Computed values

When PbBrI (F-43m) (at 4 gigapascals) is calculated with PBE+D3(BJ), the calculated minimum vertical band gap is 2.547 eV.

When CaMg2Sb2 (P-3m1) is calculated with PBEsol+D3(BJ)-ATM, the harmonic mean of the directional hole effective masses is 0.208 mₑ, the G_Hill is 30.06 GPa, the isotropic Young's modulus in the Voigt–Reuss–Hill (VRH) scheme is 74.28 GPa, the c11 is 89.85 GPa and the c12 is 32.63 GPa.

We ran PBE+D3(BJ) on yttrium tritelluride (Cmcm) (+3% [010]/[001] shear strain) and found that its average nearest-neighbor distance ⟨dNN⟩ is 3.088 Å, its shortest center-to-vertex distance in the Te coordination polyhedron is 3.023 Å and its longest Te bond length in the first coordination shell is 3.294 Å.

We ran rigid-ion Morse (force field) on MgZnO2 (P-4m2) (+5.4% shear strain between [110] and [001]) and found that its strain-induced change in total energy is 6.799 meV atom⁻¹ and its shearing stress (τ) is 3.421 GPa.

We ran DFT-LDA on D019 Zr3Al and found that its N(E) within ~0.2 eV of EF is 0.880 states/eV per atom.

When AgInAsCl (P3m1) ((0001) biaxial strain, ε∥ = +2%, ε⊥ = 0) is calculated with PET-MAD-S 1.6 (machine-learned potential) (remark: without LO-TO splitting), the top zone-centre optical mode is 225 cm^-1.

We ran GGA-PBE on In3ScAl2N6 (P31m) and found that its average volume per atom is 13.9 Å3/atom.

When IrPd3Si4 (Pm) (+1.5% uniaxial strain along [001]) is calculated with GGA-PBE, the calculated VBM–CBM gap is 0.00 eV.

When ordered Hf0.25Zr0.75S2 (I-42m) is calculated with GFN1-xTB (tight binding) (remark: doubtful), the effective mass of electrons is 1.95 mₑ.

Measurements on Ni (Fm-3m) find a saturation moment per atom of 0.6 μB (bulk). When Ni (Fm-3m) is calculated with GGA-PBE, the magnetic moment per atom is 0.67 Bohr magnetons per atom.

In the lab, unstrained Si (Fd-3m) shows a hole mass of 0.56 m_e (single value). When silicon (C2/m) (uniaxial [100] strain of +1.2%) is calculated with GFN1-xTB (tight binding), the harmonic mean of the directional hole effective masses is 0.358 mₑ, the strain-induced change in total energy is 0.936 meV atom⁻¹ and the uniaxial stress (+ tensile, − compressive) is 1.104 GPa.

When NiPd3Ge4 (Pm) is calculated with GGA-PBE, the average volume per atom is 16.1 Å3/atom.